First-principles data

r²SCAN+D3(BJ) run on InGa7TeSe7 in P1, neutral Ga vacancy (site 3 of 7), 32-atom cell (remark: doubtful: the moment doesn't fit the electron count, so bands are partly filled on this k-mesh) finished: total spin magnetic moment of the cell = 0.775 μB, largest atomic spin magnetic moment = 0.133 μB
GAM run on scheelite-type YVO4 in I41/a, Gd substituting for Y, 1 in 4 finished: total spin magnetic moment of the cell = 7 μB, largest atomic spin magnetic moment = 6.764 μB